Relaxed structures from a DFT study of an ordered monolayer of C6H6O (R-OH → RO* + ½ H2, R = phenyl) on bare Mo(110)

They can include metastable forms, forms that only their symmetry keeps from distorting, and reference structures, such as a clean host or a free molecule. Many lattices were held, and may come from another functional. Learned potentials proposed many of the starting structures, and made any amorphous part.

A slab (12 C, 10 H, 24 Mo and 2 O atoms), relaxed in rev-vdW-DF2 with the first 12 atoms held:
48
Lattice="0 7.7012 0 -5.4456 0 0 0 0 30" pbc="T T F"
Mo -4.538 1.284 1
Mo -1.815 1.284 1
Mo -2.723 3.851 1
Mo 0 3.851 1
Mo -3.63 6.418 1
Mo -0.908 6.418 1
Mo -2.723 0 3.223
Mo 0 0 3.223
Mo -3.63 2.567 3.223
Mo -0.908 2.567 3.223
Mo -4.538 5.134 3.223
Mo -1.815 5.134 3.223
Mo -1.826 1.269 5.449
Mo -2.711 3.866 5.446
Mo -4.549 1.287 5.471
Mo -5.436 3.846 5.468
Mo -3.638 6.426 5.461
Mo -0.9 6.41 5.462
Mo -0.03 0.11 7.638
Mo -3.606 2.502 7.626
Mo -0.943 2.63 7.631
Mo -4.516 5.025 7.626
Mo -1.929 5.178 7.638
Mo -2.603 7.651 7.644
O -3.885 0.803 9.113
O -0.63 4.348 9.118
C -3.805 0.888 10.498
C -0.756 4.587 10.484
H -0.241 1.927 10.64
H -4.351 5.694 10.55
H -1.926 7.525 10.606
H -2.621 3.511 10.656
C -5.205 5.321 11.128
C -2.709 0.342 11.172
C -4.827 1.538 11.192
C -1.852 4.083 11.187
C -5.308 5.554 12.5
C -2.635 0.477 12.56
C -4.738 1.67 12.577
C -1.944 4.321 12.558
H -4.529 6.134 13.001
H -1.777 0.053 13.085
H -0.088 2.194 13.112
H -2.802 3.929 13.107
C -0.952 5.054 13.219
C -3.64 1.145 13.265
H -1.031 5.236 14.294
H -3.569 1.251 14.35

A slab (12 C, 10 H, 24 Mo and 2 O atoms), relaxed in rev-vdW-DF2 with the first 12 atoms held:
48
Lattice="0 7.7012 0 -5.4456 0 0 0 0 30" pbc="T T F"
Mo -4.538 1.284 1
Mo -1.815 1.284 1
Mo -2.723 3.851 1
Mo 0 3.851 1
Mo -3.63 6.418 1
Mo -0.908 6.418 1
Mo -2.723 0 3.223
Mo 0 0 3.223
Mo -3.63 2.567 3.223
Mo -0.908 2.567 3.223
Mo -4.538 5.134 3.223
Mo -1.815 5.134 3.223
Mo -4.527 1.296 5.448
Mo -3.642 6.401 5.446
Mo -1.805 1.28 5.471
Mo -2.715 3.843 5.461
Mo -0.007 3.857 5.463
Mo -0.917 6.422 5.469
Mo -2.747 0.064 7.627
Mo -0.879 2.456 7.638
Mo -3.751 2.615 7.644
Mo -4.425 5.09 7.638
Mo -1.838 5.241 7.626
Mo -5.411 7.637 7.631
O -2.468 1.764 9.114
O -0.277 5.92 9.119
C -2.555 1.674 10.498
H -2.006 4.571 10.541
C -0.155 5.677 10.484
H -0.672 0.636 10.644
H -4.434 2.737 10.602
H -3.734 6.75 10.665
C -1.154 4.941 11.123
C -1.535 1.022 11.194
C -3.654 2.216 11.169
C -4.505 6.178 11.191
C -1.054 4.704 12.495
C -1.632 0.881 12.578
C -3.735 2.074 12.556
C -4.418 5.934 12.563
H -1.836 4.124 12.991
H -0.839 0.354 13.114
H -4.596 2.495 13.079
H -3.561 6.325 13.115
C -5.413 5.202 13.218
C -2.734 1.402 13.262
H -2.811 1.287 14.346
H -5.339 5.019 14.293

A slab (12 C, 10 H, 24 Mo and 2 O atoms), relaxed in rev-vdW-DF2 with the first 12 atoms held:
48
Lattice="-4.538 5.1342 0 -3.6304 -5.1342 0 0 0 30" pbc="T T F"
Mo -2.723 -3.851 1
Mo -6.353 -1.284 1
Mo -3.63 -1.284 1
Mo -0.908 -1.284 1
Mo -4.538 1.284 1
Mo -1.815 1.284 1
Mo -4.538 -2.567 3.223
Mo -1.815 -2.567 3.223
Mo -5.446 0 3.223
Mo -2.723 0 3.223
Mo 0 0 3.223
Mo -3.63 2.567 3.223
Mo -7.244 1.282 5.42
Mo -4.555 1.284 5.424
Mo -6.362 -1.28 5.467
Mo -3.631 -1.284 5.481
Mo -1.816 1.282 5.476
Mo -5.438 3.844 5.465
Mo -4.478 -2.608 7.605
Mo -5.528 0.035 7.646
Mo -2.786 0.038 7.606
Mo -0.061 0.05 7.631
Mo -6.275 2.525 7.643
Mo -3.562 2.518 7.633
O -5.75 -1.65 9.101
O -1.481 -0.908 9.085
H -2.986 -2.603 10.392
C -5.692 -1.588 10.49
C -1.477 -1.071 10.468
H -5.017 0.462 10.471
H -2.767 1.527 10.742
H -3.568 -4.73 10.768
C -2.32 -2.024 11.043
C -5.283 -0.398 11.098
C -2.435 2.438 11.249
C -0.604 -0.317 11.251
C -2.3 -2.21 12.423
C -5.225 -0.331 12.49
C -0.596 -0.512 12.633
C -2.369 2.518 12.641
H -2.974 -2.941 12.873
H -4.909 0.602 12.965
C -1.442 -1.452 13.224
H -2.645 1.645 13.238
C -5.575 -1.44 13.265
H -8.076 0.067 13.251
H -1.427 -1.599 14.307
H -5.526 -1.385 14.355

A slab (12 C, 10 H, 24 Mo and 2 O atoms), relaxed in rev-vdW-DF2 with the first 12 atoms held:
48
Lattice="-4.538 5.1342 0 -3.6304 -5.1342 0 0 0 30" pbc="T T F"
Mo -2.723 -3.851 1
Mo -6.353 -1.284 1
Mo -3.63 -1.284 1
Mo -0.908 -1.284 1
Mo -4.538 1.284 1
Mo -1.815 1.284 1
Mo -4.538 -2.567 3.223
Mo -1.815 -2.567 3.223
Mo -5.446 0 3.223
Mo -2.723 0 3.223
Mo 0 0 3.223
Mo -3.63 2.567 3.223
Mo -6.355 -1.279 5.434
Mo -0.928 -1.248 5.441
Mo -7.248 1.269 5.443
Mo -3.638 -1.285 5.493
Mo -4.525 1.294 5.451
Mo -1.801 1.282 5.466
Mo -4.511 -2.591 7.6
Mo -0.067 -0.038 7.634
Mo -3.706 2.503 7.595
Mo -6.337 2.554 7.55
Mo -5.549 -0.172 7.687
Mo -2.736 0.162 7.806
O -2.858 -2.692 9.387
O -1.314 0.076 9.514
C -6.326 1.603 9.569
C -5.004 2.242 9.589
C -4.112 -0.095 9.694
C -3.837 1.347 9.674
C -6.546 0.195 9.754
C -5.416 -0.66 9.887
H -3.319 -0.765 10.018
H -7.495 -0.13 10.165
H -4.928 3.172 10.152
H -5.528 -1.643 10.342
H -3.051 1.7 10.349
H -4.179 -2.927 10.893
C -1.344 0.21 10.888
H -2.132 -1.776 11.296
C -4.565 -3.73 11.512
C -1.796 -0.835 11.723
C -4.613 -3.579 12.897
C -1.832 -0.678 13.111
H -4.301 -2.628 13.336
H -2.177 -1.513 13.725
C -1.433 0.515 13.711
H -1.47 0.632 14.796

A slab (12 C, 10 H, 28 Mo and 2 O atoms), relaxed in rev-vdW-DF2 with the first 14 atoms held:
52
Lattice="-9.076 2.5671 0 -0.9076 -5.1342 0 0 0 30" pbc="T T F"
Mo -2.723 -3.851 1
Mo -9.076 -1.284 1
Mo -6.353 -1.284 1
Mo -3.63 -1.284 1
Mo -0.908 -1.284 1
Mo -7.261 1.283 1
Mo -4.538 1.284 1
Mo -7.261 -2.567 3.223
Mo -4.538 -2.567 3.223
Mo -1.815 -2.567 3.223
Mo -8.168 0 3.223
Mo -5.446 0 3.223
Mo -2.723 0 3.223
Mo 0 0 3.223
Mo -6.346 -1.304 5.446
Mo -3.619 -1.259 5.435
Mo -7.247 1.285 5.441
Mo -5.456 -3.842 5.465
Mo -2.725 -3.841 5.483
Mo -9.07 -1.294 5.468
Mo -0.913 -1.303 5.456
Mo -9.947 -2.572 7.606
Mo -4.483 -2.545 7.647
Mo -8.195 -0.071 7.582
Mo -5.482 -0.056 7.584
Mo -2.699 0.009 7.61
Mo -7.258 -2.686 7.671
Mo -1.843 -2.535 7.681
O -9.5 -0.931 9.139
O -5.925 1.114 9.371
C -4.437 -3.703 9.589
H -3.28 0.317 9.634
C -5.801 -3.353 9.958
H -2.398 -3.061 9.976
C -3.441 -2.763 10.059
C -9.341 -0.934 10.519
H -7.914 0.684 10.49
H -0.698 -0.033 10.782
C -6.077 -2.391 10.934
C -3.746 -1.764 11.01
C -8.478 -0.014 11.116
H -7.117 -2.24 11.227
C -0.96 -4.44 11.287
H -2.931 -1.154 11.411
C -5.045 -1.611 11.479
H -5.278 -0.863 12.24
C -8.316 -0.036 12.502
C -0.808 -4.434 12.673
H -7.626 0.671 12.969
C -9.022 -0.953 13.286
H -0.451 -0.027 13.275
H -8.895 -0.962 14.37

A slab (12 C, 10 H, 28 Mo and 2 O atoms), relaxed in rev-vdW-DF2 with the first 14 atoms held:
52
Lattice="4.538 10.2683 0 -3.6304 2.5671 0 0 0 30" pbc="T T F"
Mo -1.815 1.284 1
Mo -2.723 3.851 1
Mo 0 3.851 1
Mo -0.908 6.418 1
Mo 1.815 6.418 1
Mo 0.908 8.985 1
Mo 3.63 8.985 1
Mo 0 0 3.223
Mo -0.908 2.567 3.223
Mo -1.815 5.134 3.223
Mo 0.908 5.134 3.223
Mo 0 7.701 3.223
Mo 2.723 7.701 3.223
Mo 1.815 10.268 3.223
Mo -2.71 3.843 5.443
Mo -1.806 1.288 5.479
Mo 0.005 3.828 5.456
Mo -0.891 6.409 5.453
Mo 1.819 6.409 5.45
Mo 0.912 8.988 5.473
Mo 3.636 8.986 5.476
Mo -0.887 2.554 7.608
Mo -1.775 5.167 7.6
Mo -0.012 7.734 7.591
Mo 1.798 10.278 7.618
Mo 0.926 12.756 7.638
Mo 0.974 5.027 7.671
Mo 2.807 7.633 7.721
O 3.033 9.466 9.158
O 0.999 7.003 9.262
H -1.383 5.697 9.523
C -0.437 5.035 9.587
C 0.782 5.794 9.882
H -1.516 3.243 10.211
C -0.589 3.81 10.356
C 2.928 9.593 10.534
H 0.846 9.075 10.56
H -3.169 2.416 10.742
C 1.661 5.388 10.912
H 2.515 6.035 11.125
C 1.709 9.345 11.171
C 0.303 3.427 11.341
C 4.056 9.956 11.27
C 1.422 4.234 11.644
H 0.125 2.5 11.892
H -1.516 6.505 12.435
C 1.631 9.454 12.559
C 3.964 10.073 12.657
H 0.675 9.273 13.059
H -3.315 2.644 13.232
C 2.754 9.821 13.307
H 2.684 9.91 14.393

A slab (12 C, 10 H, 28 Mo and 2 O atoms), relaxed in rev-vdW-DF2 with the first 14 atoms held:
52
Lattice="-9.076 2.5671 0 -0.9076 -5.1342 0 0 0 30" pbc="T T F"
Mo -2.723 -3.851 1
Mo -9.076 -1.284 1
Mo -6.353 -1.284 1
Mo -3.63 -1.284 1
Mo -0.908 -1.284 1
Mo -7.261 1.283 1
Mo -4.538 1.284 1
Mo -7.261 -2.567 3.223
Mo -4.538 -2.567 3.223
Mo -1.815 -2.567 3.223
Mo -8.168 0 3.223
Mo -5.446 0 3.223
Mo -2.723 0 3.223
Mo 0 0 3.223
Mo -3.638 -1.277 5.44
Mo -4.529 1.276 5.444
Mo -2.718 -3.838 5.465
Mo -9.074 -1.284 5.475
Mo -6.358 -1.295 5.462
Mo -0.916 -1.26 5.458
Mo -7.253 1.26 5.452
Mo -4.532 -2.567 7.556
Mo -1.852 -2.61 7.638
Mo -7.218 -2.519 7.631
Mo -5.404 0.036 7.642
Mo -8.218 0.079 7.615
Mo -9.025 2.509 7.611
Mo -2.757 -0.03 7.651
O -2.178 -4.329 9.094
O -6.917 -0.831 9.084
C -6.614 -0.725 10.438
C -2.044 -4.485 10.473
H -5.646 -2.655 10.474
H -2.796 -0.729 10.601
H -9.473 -0.537 10.58
H -7.542 1.217 10.639
C -1.042 -3.784 11.144
C -5.911 -1.764 11.056
C -6.994 0.417 11.15
C -2.011 -0.2 11.155
C -5.573 -1.649 12.405
C -0.893 -3.96 12.52
C -1.853 -0.365 12.532
C -6.657 0.513 12.501
H -5.024 -2.462 12.887
H -9.179 -0.848 13.043
H -2.528 -1.037 13.069
C -5.944 -0.512 13.13
H -6.953 1.406 13.057
C -1.747 -4.821 13.216
H -5.681 -0.426 14.187
H -0.716 0.172 14.292

A slab (12 C, 10 H, 28 Mo and 2 O atoms), relaxed in rev-vdW-DF2 with the first 14 atoms held:
52
Lattice="0 7.7012 0 -6.3532 2.5671 0 0 0 30" pbc="T T F"
Mo -1.815 1.284 1
Mo -5.446 3.851 1
Mo -2.723 3.851 1
Mo 0 3.851 1
Mo -3.63 6.418 1
Mo -0.908 6.418 1
Mo -4.538 8.985 1
Mo 0 0 3.223
Mo -3.63 2.567 3.223
Mo -0.908 2.567 3.223
Mo -4.538 5.134 3.223
Mo -1.815 5.134 3.223
Mo -5.446 7.701 3.223
Mo -2.723 7.701 3.223
Mo -0.897 6.401 5.435
Mo -4.553 8.994 5.43
Mo -1.814 1.284 5.462
Mo -2.69 3.848 5.462
Mo -5.457 3.87 5.463
Mo -0.025 3.851 5.484
Mo -3.637 6.418 5.455
Mo -0.075 0.039 7.608
Mo -3.598 2.6 7.605
Mo -4.515 5.141 7.57
Mo -1.883 5.141 7.648
Mo -2.729 7.647 7.56
Mo -5.406 7.75 7.67
Mo -0.85 2.633 7.839
O -1.339 4.077 9.432
O -0.413 1.123 9.491
C -3.823 8.454 9.605
C -5.762 2.786 9.71
C -3.406 2.129 9.818
C -4.377 3.178 9.79
C -6.158 9.105 9.811
H -3.041 7.707 9.858
C -5.184 8.058 9.884
H -0.822 6.364 10.149
H -4.143 4.161 10.208
H -2.438 2.269 10.284
H -5.391 7.137 10.427
H -2.898 5.797 10.655
C -1.469 4.185 10.78
H -0.081 2.589 11.221
C -2.326 5.155 11.336
C -0.734 3.353 11.646
C -2.44 5.294 12.717
C -0.862 3.499 13.027
H -3.11 6.056 13.124
C -1.711 4.465 13.574
H -0.287 2.842 13.685
H -1.801 4.573 14.655

A slab (6 C, 5 H, 16 Mo and 1 O atoms), relaxed in rev-vdW-DF2 with the first 8 atoms held:
28
Lattice="-5.4456 0 0 -0.9076 -5.1342 0 0 0 30" pbc="T T F"
Mo -5.446 -3.851 1
Mo -2.723 -3.851 1
Mo -3.63 -1.284 1
Mo -0.908 -1.284 1
Mo -4.538 -2.567 3.223
Mo -1.815 -2.567 3.223
Mo -2.723 0 3.223
Mo 0 0 3.223
Mo -5.441 -3.849 5.45
Mo -2.704 -3.84 5.454
Mo -3.628 -1.283 5.476
Mo -0.903 -1.289 5.457
Mo -4.563 -2.553 7.637
Mo -2.739 -0.023 7.559
Mo -0.92 -5.124 7.669
Mo -1.77 -2.622 7.657
O -2.952 -2.689 9.418
C -4.058 -0.541 9.516
H -3.962 -5.112 9.58
H -0.735 -3.891 9.928
C -3.915 -1.927 9.976
C -6.123 -4.976 10.055
C -4.684 -2.42 11.04
C -0.605 -0.427 11.024
H -2.354 -4.977 11.406
H -4.447 -3.411 11.433
C -0.312 -1.679 11.556
H -0.924 -2.1 12.356

A slab (6 C, 5 H, 16 Mo and 1 O atoms), relaxed in rev-vdW-DF2 with the first 8 atoms held:
28
Lattice="-5.4456 0 0 -0.9076 -5.1342 0 0 0 30" pbc="T T F"
Mo -5.446 -3.851 1
Mo -2.723 -3.851 1
Mo -3.63 -1.284 1
Mo -0.908 -1.284 1
Mo -4.538 -2.567 3.223
Mo -1.815 -2.567 3.223
Mo -2.723 0 3.223
Mo 0 0 3.223
Mo -5.432 -3.842 5.433
Mo -2.725 -3.864 5.459
Mo -3.615 -1.289 5.474
Mo -0.897 -1.283 5.479
Mo -3.681 -5.1 7.636
Mo -1.773 -2.598 7.629
Mo -5.412 -0.015 7.61
Mo -4.498 -2.643 7.65
O -1.413 -0.432 9.247
H -4.763 -1.922 9.5
C -5.736 -2.512 9.724
C -1.419 -1.64 9.9
H -4.708 -4.228 10.567
C -5.617 -3.624 10.624
C -2.409 -1.935 10.865
H -3.243 -1.24 10.985
C -1.154 -3.899 11.553
C -2.279 -3.053 11.675
H -1.056 -4.766 12.212
H -3.045 -3.266 12.425

A slab (6 C, 5 H, 16 Mo and 1 O atoms), relaxed in rev-vdW-DF2 with the first 8 atoms held:
28
Lattice="3.6304 5.1342 0 -3.6304 2.5671 0 0 0 30" pbc="T T F"
Mo -1.815 1.284 1
Mo 0.908 1.284 1
Mo 0 3.851 1
Mo 2.723 3.851 1
Mo 0 0 3.223
Mo -0.908 2.567 3.223
Mo 1.815 2.567 3.223
Mo 0.908 5.134 3.223
Mo -1.813 1.304 5.465
Mo 0.893 1.276 5.454
Mo 2.703 3.849 5.462
Mo 0.01 3.853 5.463
Mo -1.817 5.063 7.588
Mo -0.038 7.616 7.634
Mo -0.919 2.655 7.661
Mo 0.862 5.256 7.671
O 0.76 3.083 9.279
H -0.529 6.94 9.514
C 2.182 5.051 9.67
C 0.936 4.315 9.868
H -0.275 1.541 10.522
C -1.241 1.032 10.569
C 0.003 4.717 10.858
H -0.913 4.127 10.955
C 1.463 6.532 11.521
C 0.259 5.802 11.676
H -1.958 2.24 12.186
H -0.471 6.1 12.432
